- Ga2CaAs2 (space group R-3m, No. 166): r2SCAN formation energy -0.78 eV/atom
- SnZrO4 (space group Cmmm, No. 65): HSE06 computed bandgap 3.96 eV
- GaNi5Fe2(110) slab (space group Cmmm, No. 65): r2SCAN γ_surf 2.04 J m⁻²
- Ti6Na2O13 (space group C2/m, No. 12): HSE06 computed smallest direct band-gap energy E_g,dir 4.70 eV, ρ_calc 3.53 g/cm³, decomposition energy (negative if stable) -8 meV per atom [lab value: band gap = 3.5 eV (powder)]